Computed values

Compound, Symmetry, Case, Theory, Remark, Result
Sc₂CF₂, "R3̄m, No. 166", biaxially strained by +1.5% in the (0001) plane, rVV10, without LO-TO splitting, top optical phonon 632 cm-1
KSeO2F, P21/m, "+1.6% uniaxial strain along [100], other dimensions held", HSE06 hybrid DFT, -, calculated band gap 5.2 eV